Computed values

| Formula | Symmetry | Theory | Result |
|---|---|---|---|
| rhombohedral La2RhAu | R-3m | DFT-r2SCAN | ε_2^inter(3 eV) 13; ε_2^inter(5 eV) 6.8 |
| orthorhombic Y2RhAuAl4 | Amm2 | DFT-r2SCAN | reflectance at 450 nm 48 %; reflectance at 550 nm 53 %; reflectance at 633 nm 57 %; reflectance at 650 nm 57 % |
| monoclinic C7H6CdN4S2 | P2_1/c | r2SCAN+rVV10 | EFG tensor eigenvalue V_zz for Cd -4.82 ×10²¹ V/m²; Cd-site field-gradient asymmetry parameter 0.90 |
| monoclinic La6BiAs2S3 | C2/m | r2SCAN+rVV10 | real relative permittivity (n² − k²) at 633 nm 6.5; imaginary dielectric function ε_2(633 nm) 3.6 |